DFT results

the gas-phase dissociative electron attachment e⁻ + PH2(SiMe3) → PH(SiMe3) + H⁻; ωB97M-V//ωB97X-D3(BJ) (remark: not checked against measurements); thermochemical threshold energy at 0 K 2.73 eV
the gas-phase dissociative electron attachment e⁻ + VO(OiPr)2 → V(OiPr)2⁻ + O; ωB97M-V//ωB97X-D3(BJ) (remark: not checked against measurements); thermochemical threshold energy at 0 K 5.35 eV
gas-phase dissociative ionization e⁻ + CH2C≡CH → CHCCH + H⁺ + 2 e⁻, parent molecule: propargyl radical; PBE0-D3(BJ)//ωB97X-D3(BJ) (remark: not checked against measurements); thermochemical threshold energy at 0 K 17.59 eV
formation of the SiF⁺/NCO⁻ ion pair in electron collisions with free SiF(NCO) molecules; CCSD(T)//ωB97X-D3(BJ) (remark: not checked against measurements); thermochemical threshold energy at 0 K 8.71 eV
electron-induced cleavage of a free ScH₂(OH) molecule into neutral ScH₂, the OH⁺ fragment ion and 2 outgoing electrons; CCSD(T)//ωB97X-D3(BJ) (remark: not checked against measurements); thermochemical threshold energy at 0 K 18.78 eV
electron-attachment-induced PH₃ loss from gas-phase Ni(CO)₃(PH₃) giving Ni(CO)₃⁻; B2GP-PLYP-D3(BJ)//ωB97X-D3(BJ) (remark: not checked against measurements; the double hybrid and the other functionals disagree; spin-contaminated); thermochemical threshold energy at 0 K 0.60 eV
gas-phase electron-impact dissociative ionization e + SO₂F₂ → SOF₂⁺ + O + 2e; CCSD(T)//ωB97X-D3(BJ) (remark: not checked against measurements); thermochemical threshold energy at 0 K 16.37 eV
the gas-phase dissociative ionization e⁻ + Hf(MeCp)2Me → Hf(MeCp)Me⁺ + MeCp + 2 e⁻; PBE0-D3(BJ)//ωB97X-D3(BJ) (remark: not checked against measurements); thermochemical threshold energy at 0 K 10.44 eV
gas-phase DEA channel SnH₂(py) + e⁻ → H⁻ + SnH(py), py: pyridine; CCSD(T)//ωB97X-D3(BJ) (remark: not checked against measurements); thermochemical threshold energy at 0 K 2.00 eV
gas-phase dissociative ionization e⁻ + Ir(hfac)(C2H4)2 → Ir(C2H4)2 + hfac⁺ (rearranged) + 2 e⁻, hfac: hexafluoroacetylacetonato; r2SCAN-D4//ωB97X-D3(BJ) (remark: not checked against measurements); thermochemical threshold energy at 0 K 14.21 eV
the gas-phase dissociative ionization e⁻ + SnMe(NH2)3 → SnMe(NH2)2⁺ + NH2 + 2 e⁻; B2GP-PLYP-D3(BJ)//ωB97X-D3(BJ) (remark: not checked against measurements); thermochemical threshold energy at 0 K 9.40 eV
gas-phase dissociative electron attachment e⁻ + BMe2(NSi2H6) → BMe2 + NSi2H6⁻; CCSD(T)//ωB97X-D3(BJ) (remark: not checked against measurements); thermochemical threshold energy at 0 K 2.79 eV
gas-phase EI fragmentation pathway FSO₃H + e⁻ → SO₂(OH) + F⁺ + 2e⁻, parent molecule: fluorosulfonic acid; B2GP-PLYP-D3(BJ)//ωB97X-D3(BJ) (remark: not checked against measurements); thermochemical threshold energy at 0 K 21.79 eV
dissociative attachment of a free electron to TaBr₂ (gas phase, products TaBr⁻ and Br); PBE0-D3(BJ)//ωB97X-D3(BJ) (remark: not checked against measurements; includes a large, rough spin-orbit shift; a ground state's spin is unsure); thermochemical threshold energy at 0 K 3.29 eV
the gas-phase dissociative electron attachment e⁻ + Mo(EtCp)(NO) → Mo(EtCp)⁻ + NO; r2SCAN-D4//ωB97X-D3(BJ) (remark: not checked against measurements; a ground state's spin is unsure); thermochemical threshold energy at 0 K 2.80 eV
gas-phase dissociative ionization e⁻ + Ga(NHMe)3 → Ga(NHMe)2⁺ + NHMe + 2 e⁻; r2SCAN-D4//ωB97X-D3(BJ) (remark: not checked against measurements); thermochemical threshold energy at 0 K 9.65 eV
gas-phase DEA reaction GaCl(NH₃) + e⁻ → Ga(NH₃) + Cl⁻; CCSD(T)//ωB97X-D3(BJ) (remark: not checked against measurements); thermochemical threshold energy at 0 K 1.24 eV
the gas-phase dissociative electron attachment e⁻ + Si(O)MeCl → SiOCl⁻ + CH3; PBE0-D3(BJ)//ωB97X-D3(BJ) (remark: not checked against measurements); thermochemical threshold energy at 0 K 0.56 eV
gas-phase dissociative ionization e⁻ + CoCl2(tmeda) → CoCl2⁺ + tmeda + 2 e⁻, tmeda: tetramethylethylenediamine; ωB97M-V//ωB97X-D3(BJ) (remark: not checked against measurements); thermochemical threshold energy at 0 K 13.09 eV
gas-phase electron-impact dissociative ionization e + NbI₂ → NbI⁺ + I + 2e; PBE0-D3(BJ)//ωB97X-D3(BJ) (remark: not checked against measurements; includes a large, rough spin-orbit shift); thermochemical threshold energy at 0 K 10.56 eV
the gas-phase dissociative ionization e⁻ + MoF2Cl3 → MoFCl3 + F⁺ + 2 e⁻; ωB97M-V//ωB97X-D3(BJ) (remark: not checked against measurements); thermochemical threshold energy at 0 K 20.84 eV
the gas-phase dissociative electron attachment e⁻ + ReH4 → ReH3⁻ + H; B2GP-PLYP-D3(BJ)//ωB97X-D3(BJ) (remark: not checked against measurements); thermochemical threshold energy at 0 K 1.45 eV
gas-phase electron-impact dissociative ionization e + NbFCl₃ → NbCl₃⁺ + F + 2e; CCSD(T)//ωB97X-D3(BJ) (remark: not checked against measurements); thermochemical threshold energy at 0 K 13.56 eV
the gas-phase dissociative ionization e⁻ + TaEtCl → TaCl⁺ + C2H5 + 2 e⁻; PBE0-D3(BJ)//ωB97X-D3(BJ) (remark: not checked against measurements; a ground state's spin is unsure); thermochemical threshold energy at 0 K 10.52 eV